With r2SCAN meta-GGA, we obtain for SnGe3C2 in P3m1 (at 7.5 GPa) a lowest zone-centre optic mode frequency (negative when imaginary) of 62.18 1/cm.
With OFR2, we obtain for B1 La1 Pt1 Rh2 in P4/mmm an average DOS within approximately ±0.2 eV of the Fermi level of 0.199 states/eV per atom.
With DFT (PBEsol), we obtain for Rb2Ra2S3 in C2/m a θD^el of 139.8 K.
Calculations on Nb2 S8 Sn1 Ti1 in P-1 with r²SCAN+D3(BJ) yield a lowest zone-centre optic mode frequency (negative when imaginary) of 29.41 1/cm.
With r2SCAN meta-GGA, we obtain for As4 Sn1 Tl2 Zn1 in I-42m (remark: without LO-TO splitting) a highest optical phonon frequency at Γ of 216 1/cm.
With rSCAN, we obtain for Ba3 Zn2 in P-3m1 (remark: doubtful: it includes the strain energy of another functional's geometry) a ΔHf of -0.08 eV/atom.
With N12, we obtain for RbZnAs in P4/nmm (on the lattice of KZnAs) an average DOS within approximately ±0.2 eV of the Fermi level of 0.046 states/eV per atom.
With Tersoff (force field), we obtain for Ge1 Si2 in Imma (at 6 GPa) a volume of 19.7 A^3/atom.
Calculations on B4 Rh2 Ta1 in Immm (+0.75% uniaxial strain along [001]) with DFT (PBEsol) yield a lowest zone-centre optic mode frequency (negative when imaginary) of 117.1 1/cm.
With AM05, we obtain for Ge1 Si3 Ti2 in P4/nmm an average DOS within approximately ±0.4 eV of the Fermi level of 0.803 states/eV per atom.
Calculations on Ga1 In2 Mg2 Ru1 in C2/m with r2SCAN meta-GGA yield a volume of 19.5 A^3/atom.
With DFT-LDA, we obtain for MgAg2Cu in I4/mmm a ΔHf of -0.11 eV/atom.